crystal, symmetry, system, method, mh* (harmonic average over directions) [m_e]
lead(II) oxide (PbO), Cmc21, in the unit cell of SnO, LDA, 1.264